Computed values

With r2SCAN with independent particles and HSE06's gap, at 589 nm, we obtain for Zn3HgGe2S8 in No. 5 a double refraction at 589 nm (if that is longer than the direct-gap wavelength) of 0.030 and a real part of the refractive index at 589 nm (provided the direct gap exceeds the photon energy) of 2.50.
With r2SCAN+rVV10, we obtain for CoTeSeCl in No. 12 a net magnetic moment μ of 0.0 μB per atom.
Calculations on AgPtLi in No. 216 with DFT-r2SCAN yield a volume per atom of 19 Å³/atom.
With DFT-r2SCAN, we obtain for Ba2AuH4 in I4/mmm a ρph(300 K) along the best-conducting direction (r2SCAN) of 20.18 uOhm cm.
Calculations on USrON2 in No. 74 with DFT-r2SCAN (remark: without LO-TO splitting) yield a maximum zone-center phonon frequency (no LO-TO splitting) of 818 cm-1.
Calculations on BiIrTi in No. 216 with r2SCAN+rVV10 yield a density ρ of 12.24 g/cm³, a ΔE vs. competing phases of 82 meV/atom and a cohesive energy of 5.57 eV atom⁻¹.
Calculations on double perovskite YBa2SbO6 with DFT-r2SCAN yield an electronic dielectric permittivity εel (r2SCAN meta-GGA) of 3.95.
With r2SCAN+rVV10, we obtain for HfLi2Br6 in No. 12 a density ρ of 4.65 g/cm³, a ΔE vs. competing phases of 39 meV/atom and a cohesive energy of 3.73 eV atom⁻¹.
With DFT-PBEsol, we obtain for HfGeSe in P4/nmm a phonon-limited resistivity along the most conductive direction at 300 K of 13.87 uOhm cm, a ratio of the resistivity along the least conductive direction to that along the most conductive of 6.27, a phonon contribution to the electrical resistivity at 77 K (Ziman formula) of 2.73 uOhm cm, a phonon-limited temperature coefficient of resistivity α (300 K) of 0.37 % per K, a Drude transport lifetime τtr at T = 300 K of 27.8 fs and an unscreened plasma energy ħω_p calculated with the PBEsol functional of 3.02 eV.
Calculations on AlInSe2 in No. 160 with r2SCAN+rVV10 yield a volume per atom of 27 Å³/atom.
With r2SCAN+rVV10, we obtain for Nb2BiNaS4 in No. 166 a volume per atom of 20 Å³/atom.
With r2SCAN+rVV10, we obtain for VScBa2O6 in No. 225 a formation enthalpy of -3.3 eV atom⁻¹.
Calculations on In2AgPS2 in No. 119 with DFT-HSE06 yield a calculated bandgap of 1.2 eV.
With DFT-PBEsol, we obtain for Pd3NaSi2 in No. 74 a formation enthalpy of -0.7 eV atom⁻¹.
With r2SCAN+U, we obtain for Fe3LaO6 in No. 12 a DOS effective mass of electrons mde of 7.14 m_e, a minimum interband spacing to the next-higher band over near-edge electron states of 0.06 eV, a smallest principal value of the conduction-band effective mass tensor of 1.42 m_e, an energy separation to the next conduction band at the CBM of 0.57 eV, a density of states effective mass of holes mdh of 6.99 m_e and a minimum energy spacing between the highest and second-highest valence bands near the band edge of 0.00 eV.
With DFT-r2SCAN, we obtain for BeNb2BP in No. 187 a ρ(300 K) of 30 uOhm cm.
With DFT-r2SCAN, we obtain for magnesium indium selenide in No. 166 a volume per atom of 28 Å³/atom.
Calculations on Zn2Cu2Y5Ca3 in No. 123 with DFT-r2SCAN yield a volume per atom of 27 Å³/atom.
With DFT-r2SCAN, we obtain for AsTeI in No. 156 a largest principal effective mass of holes of 0.77 m_e, a splitting between the top two valence bands at the VBM of 0.74 eV, a minimum interband spacing to the next-higher band over near-edge electron states of 0.26 eV, a minimum energy spacing between the highest and second-highest valence bands near the band edge of 0.61 eV and an electron effective mass averaged in the layer plane from r2SCAN of 0.49 m_e.
With PBEsol, harmonic, we obtain for Be3Pt4 in No. 123 a lowest Γ-point optical phonon frequency (PBEsol, negative if imaginary) of 83 cm-1, a PBEsol wavenumber of the highest mode at q = 0 with no LO-TO correction of 520 cm-1, a PBEsol-calculated frequency of the lowest-lying cell-doubling phonon (negative for an unstable mode) of 46 cm-1, a PBEsol frequency of the most unstable phonon mode (negative, or 0 if no mode is unstable) of 0 cm-1, a highest phonon frequency calculated with PBEsol of 530 cm-1 and a mean vibrational frequency calculated with the PBEsol functional of 261 cm-1.
With DFT-r2SCAN, we obtain for Cu2SrSi2 in No. 139 a flat-surface solar absorptance of 44 %, a −ε′/ε″ (800 nm) of 0.72, an optical reflectance for 800 nm light of 59 %, a light transmittance τv of a layer of thickness 10 nm under daylight illumination of 43 %, a difference in reflectivity between polarization directions at a wavelength of 800 nm of 25 points and a ratio of the second-largest to the largest principal plasma energy of 0.84.
With DFT-PBEsol, we obtain for AgCu2S2 in P-421m a net magnetic moment μ of 0.0 μB per atom.
Calculations on WSn2ZnBa4O12 in No. 123 (carriers: holes) with DFT-HSE06 yield a hole mass mh along the lowest-mass direction with the HSE06 hybrid functional of 0.46 m_e, a hole density-of-states effective mass (HSE06) of 1.76 m_e, an assured HSE06 hole DOS effective mass of 1.76 m_e, a valence-band Nv*K* at the HSE06 level of 4, an assured hole Fermi surface complexity factor (HSE06) of 4 and a minimum vertical separation between the two highest valence bands near the VBM (HSE06) of 0.54 eV.
With DFT-r2SCAN, we obtain for InTl6Pm in No. 123 a formation enthalpy of -0.1 eV atom⁻¹.